First-principles data

Si(111), with one H on each top Si atom, etch step (*Si)GeH(OH)2 + HCl(g) → *SiH + GeHCl(OH)2(g) (HCl breaking the last Ge-Si back bond), 1.15 nm² cell; HSE06-D3(BJ)//r²SCAN+rVV10 (remark: not checked against measurements); adsorption energy E_ads before reaction (negative = exothermic) -0.39 eV; E(separated products) − E(separated reactants) -0.14 eV; relative energy of the adsorbed product state (separated reactants = 0) -0.45 eV; E_des of the gaseous product 0.31 eV
a-SiO₂ slab with a trimethylsilyloxy surface density of 2.1/nm² and a surface OH density of 2.1/nm², etch step (*O)3Si(OH) + HCl(g) → (*O)2SiCl(OH) + *OH (HCl breaking the Si-O back bond), at the Si that starts bonded to O at 1.61, O at 1.61, O at 1.62 and O at 1.65 Å, whose 1.65 Å bond breaks, 1.45 nm² cell; HSE06-D3(BJ)//r²SCAN+rVV10 (remark: not checked against measurements; one patch of a glass that a learned potential made; one site of one small amorphous model; the reference surface relaxed to a lower form); adsorption energy E_ads before reaction (negative = exothermic) -0.32 eV; ΔE (separated reactants → product) 1.51 eV; energy of reaction from isolated reactants to product at the most favorable site sampled -0.15 eV